Simulation summary

- Cu$_{4}$NiIr in P4/mmm: SevenNet-l3i5 (machine-learned potential) (remark: without LO-TO splitting) highest zone-center phonon 268 cm-1
- Ru$_{2}$OsFeK$_{4}$O$_{12}$ in R3m: GAM (remark: doubtful) magnetic moment 0.31 μB/atom
- PtCaH4 in No. 71: hybrid DFT (HSE06) lattice constant a 3.926 Å, lattice constant b 4.820 Å, lattice constant c 6.929 Å, density 6.059 g/cm³, mean distance to the nearest neighbour 1.792 Å, shortest distance between two atoms 1.634 Å
- Al$_{2}$ZnSc$_{2}$ in P4/mbm: hybrid DFT (HSE06) (remark: doubtful) density of states within about 0.2 eV of the Fermi level 0.278 states/eV per atom
- Ga$_{3}$Ni$_{4}$Y$_{2}$Si in P$\bar{4}$m2, neutral Y monovacancy (V$_{\mathrm{Y}}$), 30 atoms per supercell, pure elements as reference: r²SCAN+rVV10 formation energy 4.70 eV
- PbSnSi$_{6}$C$_{4}$Ge$_{4}$ in Amm2: MS2 density of states within about 0.4 eV of the Fermi level 0.231 states/eV per atom
- Ag$_{3}$PtNiY$_{3}$ in P$\bar{6}$2c: SevenNet-0 (machine-learned potential) formation energy -0.59 eV/atom
- FeSc$_{2}$Si$_{2}$ in C2/m, Al substituting for Si (Al$_{\mathrm{Si}}$) (3-fold site), 1/12 substitution: DFT (PBEsol) substitution energy 1.41 eV
- In$_{2}$PtSc in Cmcm, (001)-oriented surface, 7.6 Å thick film: hybrid DFT (HSE06) (remark: doubtful: it includes the strain energy of another functional's geometry) surface energy 1.31 J/m2
- In$_{7}$Te$_{10}$ in R32, Al substituting for Te (Al$_{\mathrm{Te}}$) (site 3 of 5), 1/20 substitution: DFT (PBEsol) theoretical gap between filled and empty levels 0.145 eV
- CdI2-type SiS$_{2}$, Mn substituting for Si (Mn$_{\mathrm{Si}}$), 1/9 substitution: DFT-LDA net spin moment of the cell 3 μB, largest spin moment on one atom 2.697 μB
- half-Heusler PdMgSb: MS-PBEl density of states within about 0.4 eV of the Fermi level 0.390 states/eV per atom
- Fe$_{2}$ScSiC in Cmcm: rSCAN (remark: doubtful: it includes the strain energy of another functional's geometry) formation energy -0.39 eV/atom
- CuAu$_{2}$Ta in P4mm, (110)-oriented surface, 4.1 Å thick film: hybrid DFT (HSE06) (remark: doubtful: it includes the strain energy of another functional's geometry) surface energy 1.55 J/m2
- VTe2 in R3m, sheet, 4 layers: r²SCAN+D3(BJ) magnetic moment 0.33 μB/atom
- ZnLaC in C2/m, Cu substituting for Zn (Cu$_{\mathrm{Zn}}$), 1/8 substitution: DFT (r2SCAN) substitution energy 0.39 eV
- Cd$_{2}$NaKSb$_{2}$ in P$\bar{3}$m1, (11$\bar{2}$0)-oriented surface, 9.6 Å thick film: DFT (PBEsol) electron affinity 3.09 eV
- NbCrSr$_{2}$O$_{6}$ in C2/m, neutral O self-interstitial (O$_{\mathrm{i}}$), 30 atoms per supercell, pure elements as reference: WC (remark: not the ground state; doubtful: it includes the strain energy of another functional's geometry) formation energy 1.38 eV
- NiAs-type MgSe, (10$\bar{1}$0)-oriented surface, 10.0 Å thick film: hybrid DFT (HSE06) surface energy 0.63 J/m2
- AgAuS$_{4}$ in P2/c, As substituting for S (As$_{\mathrm{S}}$) (site 1 of 2), 1/16 substitution: hybrid DFT (HSE06) theoretical widest gap near the Fermi level 0.374 eV, theoretical gap between filled and empty levels 0.000 eV
- CaZnAsCl in R-3m, sheet, 1 layer: r²SCAN+D3(BJ) cleavage energy 0.24 J/m2
- Al$_{4}$In$_{2}$N$_{5}$As in P3m1, neutral Al monovacancy (V$_{\mathrm{Al}}$) (site 2 of 4), 48 atoms per supercell, pure elements as reference: r²SCAN+D4 (remark: doubtful) formation energy 0.54 eV
- MoRu2Co in P-6m2, (11-20) surface, 6.7 Å film: DFT (r2SCAN) magnetic moment 0.61 μB/atom
- TaHfSc$_{2}$C$_{4}$ in P2/m, neutral Sc monovacancy (V$_{\mathrm{Sc}}$) (site 1 of 2), 32 atoms per supercell, pure elements as reference: OFR2 (remark: doubtful: it includes the strain energy of another functional's geometry) formation energy 7.96 eV
- Ta3O7F in Cmmm, (010) surface, 10.7 Å film: r²SCAN+D3(BJ) ionization potential 5.81 eV
- Sn$_{3}$Pd$_{4}$Mg$_{2}$, (001) slab, t$_{film}$ ≈ 9 Å, surface ∥ parent {0001}_hex, Si replacing the outermost Sn: MVS theoretical band gap 0.00 eV
- Ga$_{2}$In$_{6}$TeSe$_{7}$, neutral Te antisite on the Ga site (Te$_{\mathrm{Ga}}$) (next to 1 In, 1 Se and 2 Te) in a sheet, simulation box of 32 atoms: AM05 ionization potential 5.10 eV
- SnAuPd in I4mm: DFT (PBEsol) (remark: without LO-TO splitting) highest zone-center phonon 155 cm-1
- Sc10Sb5As3Se2 in Pm: hybrid DFT (HSE06) theoretical band gap 0.00 eV
- ZnIrLa in Pnma, (001)-oriented surface, 12.3 Å thick film: r²SCAN+SOC theoretical band gap 0.00 eV
- Ca3Cu4 in R-3, neutral C interstitial, 28-atom cell: HSE03 density of states within about 0.4 eV of the Fermi level 0.392 states/eV per atom
- InMg$_{8}$ in I4/mmm, neutral interstitial B (B$_{\mathrm{i}}$), magnesium-rich, 27 atoms/cell: DFT (PBEsol) formation energy 1.14 eV